Q: What does DFT-PBEsol give for hexagonal MoCu3Co2 [P-6m2] (remark: doubtful)?
A: The MCA energy (positive for easy-axis anisotropy) is -0.110 meV per atom and the K_MCA (> 0 for an easy axis) is -1.468 MJ/m³.

Task: estimate the B3LYP result for YbOCl [R-3m] (-3% uniaxial strain along [11-20], other dimensions held) (remark: 4f levels left out).
Answer: calculated smallest valence-to-conduction band gap at the same k-point 6.990 eV

Q: What does PET-OMat-S (machine-learned potential) give for tetragonal Sr2Ti2Sb2OF2 [I4/mmm] (+0.75% biaxial strain in the (001) plane)?
A: The V/N is 20.4 Å3/atom.

Task: estimate the DFT-r2SCAN result for orthorhombic Zn2SnGeN4 [Pmn21] (+1.5% biaxial strain in the (010) plane).
Answer: V/N 12.6 Å3/atom

Task: estimate the DFT (LDA) result for orthorhombic MoPtGa [Cmmm] (+2% uniaxial strain along [100], other dimensions held).
Answer: density of states within about 0.2 eV of the Fermi energy 0.629 states/eV per atom

Task: estimate the DFT-PBEsol result for tetragonal Mn2Fe3Co5 [P4/mmm].
Answer: lowest zone-center optical phonon frequency (negative if imaginary) 78.56 cm-1

Task: estimate the PET-OMat-S (machine-learned potential) result for tetragonal CuRuNb2 [P4/mmm].
Answer: ΔHf 0.01 eV atom⁻¹

Task: estimate the MS2 result for tetragonal Ti2MnIn [P4/mmm].
Answer: density of states within about 0.2 eV of the Fermi energy 0.378 states/eV per atom and avg. Fermi velocity vF 2.603 10⁵ m/s